{"compound": "dangling bond on a silicon atom with two Si and one O nearest neighbors, in the vicinity of the interface of the Si(001)/SiO2/HfO2 stack", "system": "0.6 Å into the Si from interface 1, the upper (001) face of Si against SiO2, total charge 0, reaction: Si-F + H2O → Si-OH + HF", "method": "HSE06", "remark": "one path at one site in one model; not checked against measurements", "forward barrier [eV]": 1.27, "reverse barrier [eV]": 2.86, "reaction energy (final less initial state) [eV]": -1.59}